Simulation summary

Q: What does r2SCAN and r2SCAN+rVV10 give for Ge4Se9 in Pca21?
A: The electronic contribution to the dielectric constant is 6.10, the ε_ion is 2.01, the refractive index n is 2.47, the birefringence Δn is 0.468, the reflectance R (hν < Eg) is 0.179 and the electronic polarisability is 57.0 Å³ per formula unit.

Task: estimate the r2SCAN result for triclinic KAlAs2O7 in P-1 (absolute temperature 300 K).
Answer: phonon frequency below which 50% of the heat is carried 96 cm^-1 and phonon frequency below which 90% of the heat is carried 383 cm^-1

Task: estimate the r2SCAN result for monoclinic MgGa4O7 in C2/c (absolute temperature 300 K).
Answer: phonon thermal conductivity 6.6 W m⁻¹ K⁻¹, isotopically pure κph 6.7 W m⁻¹ K⁻¹, lattice thermal conductivity at a grain size of 100 nm 4.5 W m⁻¹ K⁻¹, lattice thermal diffusivity (D_lat) 2.7 mm²/s, heat capacity at constant volume (Cv) 2.47 MJ/(m³ K) and Cv-weighted anharmonic phonon linewidth as % of frequency 1.4

Q: What does r2SCAN+SOC give for holes in AgCu2TaS4 in P-42m?
A: The Seebeck coefficient α for a doping density of 1e+18/cm³ at 600 K is 670 uV/K, the Seebeck coefficient α for a doping density of 1e+19/cm³ at 600 K is 472 uV/K, the Seebeck coefficient α for a doping density of 1e+20/cm³ at 600 K is 281 uV/K and the Seebeck coefficient α for a doping density of 1e+21/cm³ at 600 K is 121 uV/K.

Task: estimate the r2SCAN result for orthorhombic AgPdInO4 in Imma (absolute temperature 300 K).
Answer: median mean free path Λ of thermal energy carriers 9.3 nm, κ-weighted median phonon speed 2.0 km s⁻¹ and median phonon scattering time for heat-carrying modes 5.7 ps

Task: estimate the r2SCAN+SOC result for orthorhombic HfS3 in Cmcm (remark: The undoped crystal's own electrons and holes change the coefficient by 10 μV/K or more up to 10¹⁸ per cm³ at 900 K, and the second set's often at heavier doping and lower temperature too. Those values hang on the gap, and on giving electrons and holes the same relaxation time. r2SCAN usually makes a gap too narrow. HSE06 gives these bands a gap of 1.79 eV).
Answer: intrinsic thermopower at 600 K -508 uV/K and intrinsic thermopower at 900 K -386 uV/K

Q: What does PBEsol+SOC give for tetragonal SrIr2Ge2 in I4/mmm?
A: The electron–phonon coupling constant λ is 0.23, the relative contribution of the three lowest phonon branches to λ is 42 %, the superconducting transition temperature is 0.00 K, the anisotropic Tc is 0.00 K, the electronic specific heat coefficient γ including electron-phonon enhancement is 3.8 mJ/(K² mol of formula units) and the electronic density of states N(EF) for both spin directions is 0.26 per eV per atom.

Task: estimate the r2SCAN result for double perovskite Nd2MgTiO6 (absolute temperature 600 K).
Answer: median mean free path Λ of thermal energy carriers 34 nm, κ-weighted median phonon speed 3.4 km s⁻¹ and median phonon scattering time for heat-carrying modes 8.2 ps

Q: What does r2SCAN+rVV10 give for orthorhombic Sc2Te3 in Immm (absolute temperature 600 K)?
A: The median group velocity vg of the heat carriers in the direction of maximum thermal conductivity is 1.7 km s⁻¹ and the median τ of heat-carrying phonons along the κ_max direction is 9.7 ps.

Task: estimate the r2SCAN result for orthorhombic Cu4ZnFeGe2S8 in Amm2 (absolute temperature 300 K).
Answer: lattice thermal conductivity κL in the a direction 9.1 W m⁻¹ K⁻¹, κph ∥ b 9.2 W m⁻¹ K⁻¹ and lattice thermal conductivity κl in the c direction 8.5 W m⁻¹ K⁻¹

Q: What does r2SCAN give for tetragonal SrS3 in P-42_1m?
A: The shortest S–S bond length is 2.08 angstrom and the Sr–S nearest-neighbor distance is 3.10 angstrom.

Task: estimate the r2SCAN+rVV10 and r2SCAN result for tetragonal AgAlSiSe4 in I-4.
Answer: strongest IR peak position 355 cm^-1, IIR of the strongest band 726 km/mol, total infrared intensity 2035 km/mol and maximum polar-mode LO frequency ωLO 436 cm^-1

Q: What does r2SCAN+SOC give for p-type carriers in monoclinic AgRh(SO4)2 in C2/m?
A: The Seebeck coefficient α for a doping density of 1e+18/cm³ at 300 K is 690 uV/K, the Seebeck coefficient α for a doping density of 1e+19/cm³ at 300 K is 492 uV/K, the Seebeck coefficient α for a doping density of 1e+20/cm³ at 300 K is 295 uV/K and the Seebeck coefficient α for a doping density of 1e+21/cm³ at 300 K is 109 uV/K.

Task: estimate the r2SCAN result for cubic CaHfF6 in Fm-3m.
Answer: electron–LO-phonon coupling constant αe 4.70, conduction-band polaron binding energy 254 meV, electron polaron mass 2.3 m_0, hole Fröhlich parameter αh 15.0 and effective LO phonon energy ħω_LO 50 meV

Q: What does r2SCAN give for orthorhombic K2Se3 in Cmc2_1?
A: The n (E ∥ a) is 2.796, the refractive index nb (E ∥ b) is 1.879 and the n (E ∥ c) is 2.438.

Q: What does r2SCAN and HSE06 give for cubic SrIrF6 in Fm-3m (remark: has imaginary modes)?
A: The maximum polar-mode LO frequency ωLO is 644 cm^-1.